Task: estimate the rev-vdW-DF2 result for crystalline SiI4 (molecular crystal, space group Pa-3, 8 formula units per primitive cell).
Answer: ⟨Si–I⟩ 2.464 Å and closest intermolecular I···I contact 4.10 Å